Q: What does HSE give for the S–N complex (S_O–N_i) in m-HfO2 (remark: S_O–N_i(+8) may not be converged; S_O–N_i can rearrange into a lower defect; S_O(+8) may not be converged; N_i can rearrange into a lower defect; a level of S_O–N_i may be missing)?
A: The binding energy Eb (Fermi level at the host's own trapped hole's level, > 0 is attractive) is -3.27 eV.

Task: estimate the r²SCAN result for the Al–Y complex (Al_Hf–Y_Zr) in monoclinic ordered Hf0.5Zr0.5O2 (#7) (alloy in an ordered configuration).
Answer: binding energy Eb (Al_Hf[−] + Y_Zr[−] ⇌ (Al_Hf-Y_Zr)[2−], > 0 is attractive) -0.03 eV

Task: estimate the PBE0 result for C on O's site next to F on O's site in beta-Ga2O3 (C2/m).
Answer: binding energy Eb (C_O[0] + F_O[+] ⇌ (C_O-F_O)[+], > 0 is attractive) 0.12 eV and binding energy Eb (C_O[2−] + F_O[+] ⇌ (C_O-F_O)[−], > 0 is attractive) 1.50 eV

Q: What does HSE give for the C–Ga complex (C_O–Ga_Al) in sapphire (Al2O3)?
A: The binding energy Eb (neutral pair from neutral constituents, > 0 is attractive) is 0.30 eV.